{"formula": "bare Mo(110)", "case": "(dimethylamino)dimethyl(octyl)silane adsorbed, 1.54 nm² cell", "xc": "r²SCAN+rVV10", "remark": "crowded by its periodic images", "nearest-neighbour distance from the molecule's N to surface Mo [Å]": 2.42, "percentage elongation of the most stretched Si-N bond of the adsorbate [%]": 5, "net QTAIM (Bader) charge of the adsorbed species [e]": -0.24}